WC predicts that La4AgZn2Al intermetallic (C2/m) (C2/m atomic arrangement) (remark: doubtful: it includes the strain energy of another functional's geometry) has an energy relative to the R-3m order of 0.615 meV/atom.
PET-OMat-S (machine-learned potential) predicts that Sc4CoAg2Ga intermetallic (R-3m) (remark: without LO-TO splitting) has a highest zone-center phonon frequency of 228 cm⁻¹.
As measured, Kr (solid, Fm-3m) has an electron mass of 0.5 m_e (from Wannier series of methyl iodide impurity, impurity absorption spectra). PBEsol+D3(BJ)-ATM predicts that Kr (Im-3m) has a mean electron effective mass of 0.48 electron masses.
SCAN gives Ca3BiClBr2 (P4/mmm) a formation energy of -1.9 eV per atom.
PBEsol gives Pt4NiCu5 intermetallic (P4/mmm) (+1% biaxial strain parallel to (001)) a theoretical band gap of 0.0 eV.
PBEsol gives CsCrP2S7 (C2) a bulk modulus of 15 GPa.
PBEsol gives HfTa4W5 intermetallic (P4/mmm) a density of states within about 0.2 eV of the Fermi level of 0.870 states/eV per atom.
LDA predicts that MnFeCoNi (I-4m2) (at 12 GPa) has a density of states within about 0.2 eV of the Fermi level of 1.389 states/eV per atom, a mean Fermi velocity of 2.390 10⁵ m/s, a spin polarisation near the Fermi level of 5.64 % and a largest spin moment on one atom of 1.420 μB.
PBEsol gives Sc2OsAu (P4/mmm) a bulk modulus of 140 GPa.
MACE-MPA-0 (machine-learned potential) gives barium strontium zirconium oxide (BaSrZr2O6) (Pmma) (Pmma-type order, 33% pairs of dissimilar atoms) a formation energy of -3.4 eV per atom.
r2SCAN+D3(BJ) predicts that C10H8Br2Fe (P21) has a theoretical band gap of 3.1 eV.
PET-MAD-S 1.6 (machine-learned potential) gives Li2GeF6 (R3) a formation energy of -3.0 eV per atom.
r2SCAN predicts that LaIrZn intermetallic (P-62m) has a lattice constant a of 7.299 Å, a lattice constant c of 4.066 Å, a density of 10.53 g/cm³ and a mean distance to the nearest neighbour of 2.811 Å.
HSE06 predicts that AuGaS2 (I-42d) has a mean electron effective mass of 0.13 electron masses.
PET-OMAD-S (machine-learned potential) gives palladium telluride (PdTe) (P63mc) (remark: doubtful: it relaxed to a cell whose proportions differ from the given one's by over 8%) an energy relative to the P63/mmc structure of 274.2 meV/atom.
EAM (force field) gives Fe3Pd3Pt2 intermetallic (Pmmm) a shear modulus (Hill average) of 61.98 GPa, a Young's modulus (Hill average) of 169.3 GPa, a Poisson's ratio (Hill average) of 0.366, a longitudinal speed of sound in a polycrystal of 4.646 km/s, a transverse speed of sound in a polycrystal of 2.135 km/s and an elastic Debye temperature of 301.6 K.
r2SCAN gives TiNiCu2 intermetallic (P4/nmm) a formation energy of -0.2 eV per atom.
r2SCAN predicts that Ag9Cu (C2/m) has a lattice constant a of 20.28 Å, a lattice constant b of 2.865 Å, a lattice constant c of 5.831 Å, a density of 10.24 g/cm³, a mean distance to the nearest neighbour of 2.816 Å and a β of the conventional cell of 98.30 °.
PBEsol gives La3YAu4Sn4 intermetallic (C2/m) a density of states within about 0.4 eV of the Fermi level of 0.496 states/eV per atom.
MS2 gives LaInS2 (R-3m) (at 0.5 GPa) a theoretical smallest direct gap of 2.174 eV.
HSEsol gives MnNi7 (Fm-3m) (at 16 GPa) a net magnetic moment of 1.1 μB per atom.
r2SCAN predicts that ordered Ta0.8Nb0.2Mo (P4/mmm) (applied [100]–[001] shear of +1.5%) has a mean distance to the nearest neighbour of 2.773 Å, a shortest distance from Nb to its first shell of neighbours of 2.771 Å and a longest distance from Nb to its first shell of neighbours of 2.801 Å.
N12 gives Mg4SSe2Te (Aem2) a volume of 26 Å³ per atom.
r2SCAN predicts that CaSc2FeO6 (R-3) (remark: doubtful) has a density of states within about 0.2 eV of the Fermi level of 0.454 states/eV per atom and a spin polarisation near the Fermi level of 100 %.
PBEsol gives niobium tungsten silicide (Nb6WSi) (Pm-3) a Poisson's ratio (Hill average) of 0.322, a longitudinal speed of sound in a polycrystal of 5.747 km/s, a transverse speed of sound in a polycrystal of 2.947 km/s and an elastic Debye temperature of 384.0 K.
PBEsol+DMFT gives FePd9Zn2 (P4/mmm) a largest lasting moment of a d shell in the paramagnet of 2.896 μB and a largest instantaneous moment of a d shell of 3.017 μB.
PBEsol gives CaRhO6Br (P312) (in the SrRhO6Br lattice) a bulk modulus of 73 GPa.
r2SCAN predicts that Hf3Si5Ge (C2) has an elastic Debye temperature of 470.3 K.
r2SCAN+D3(BJ) gives SnGeO3 (P21/m) (remark: doubtful: it relaxed to a cell whose proportions differ from the given one's by over 8%) a hole mass (harmonic mean over directions) of 1.056 m_e.
EAM (force field) predicts that Au2Cu3 intermetallic (Fdd2) has an energy relative to the R-3m structure of -23.70 meV/atom.
OFR2 predicts that HgZn4S3Se2 (Imm2) (-1.2% biaxial strain parallel to (100)) has a theoretical band gap of 1.1 eV.
PBEsol gives MgY2Zn2Cd2 intermetallic (P-1) (P-1-type order, 43% pairs of dissimilar atoms) a volume of 21 Å³ per atom.